Computed values

Compound, System, Theory, Remark, Bader charge of Xe [e], Largest displacement of an atom of the glass [Å], Strain energy of the glass [eV]
regular-density glassy SiO2 (structure created by bond switching), "one Xe atom, static, min.-energy site, 1 cell, d(center–nearest atom) = 3.2 Å in pristine glass, min. contact d(Xe···O) = 3.27 Å", r2SCAN+rVV10, the glass is a bond-switching model, 0.04, 0.09, 0.02
"a-SiC:H (42 at.% H, Si40C44H60)", "one Xe atom, at one cell's bottleneck, in a ring of 9 Si and 9 C atoms, centred 1.31 Å from the nearest atom of the undisturbed glass, closest contact Xe to H 2.27 Å, at the transition state", r2SCAN+rVV10, the glass is a bond-switching model, 0.05, 1.82, 2.35
non-crystalline GeSe2, "one Xe atom, at the saddle point of the hop through one cell's limiting aperture, centered 2.04 Å from the closest atom of the undeformed glass, nearest contact Xe–Se 3.29 Å", r2SCAN+rVV10, "a learned potential made the glass; the top is approximate, as no saddle converged", 0.02, 1.36, 0.94
a-SiBCN containing 8 at.% H (Si28B24N54C8H10 cell), "one Xe atom, at one cell's bottleneck, in a ring of 5 Si, 2 B, 2 C and 5 N atoms, centred 1.78 Å from the nearest atom of the undisturbed glass, closest contact Xe to B 2.46 Å, at the transition state", r2SCAN+rVV10, the glass is a bond-switching model, 0.09, 1.09, 1.21